Calculated properties

Formula; System; Theory; Remark; Result
H⁺ dissociation from aqueous [WOF4(OH)]⁻ to form [WO2F4]²⁻; -; PBE0-D3(BJ)/SMD//B3LYP-D4 with 12 explicit outer waters; "the same calculation in ωB97M-V/SMD missed its lab check; the method's mean absolute error on like measurements is 2.2 log units"; acidity constant pK_a at 25 °C -1.8
solution-phase equilibrium [Co(HSO4)(H2O)5]⁺ ⇄ [Co(SO4)(H2O)5] + H⁺ (solvent: water); ligand, in any protonation state: sulfate; ωB97M-V/SMD//B3LYP-D4 with no outer waters and a literature proton hydration energy; "this method missed its lab check; the method's mean absolute error on like measurements is 4.1 log units"; "acidity constant pK_a at 25 °C -3.8; Δ_rG° at 25 °C -21.8 kJ/mol"
the aqueous equilibrium [SeO2(OH)]⁻ ⇌ [SeO3]²⁻ + H⁺; -; ωB97M-V/SMD//B3LYP-D4 with 12 explicit outer waters plus a DLPNO-CCSD(T) correction found without them; "the same calculation in ωB97M-V/SMD missed its lab check; the method's mean absolute error on like measurements is 1.9 log units"; acidity constant pK_a at 25 °C 9.2
acid dissociation [In(H2PO4)(H2O)5]²⁺ ⇌ [In(HPO4)(H2O)5]⁺ + H⁺ in water; ligand, in any protonation state: phosphate; ωB97M-V/C-PCM//B3LYP-D4 with no outer waters and a literature proton hydration energy; the same calculation in ωB97M-V/SMD missed its lab check; acidity constant pK_a at 25 °C -2.9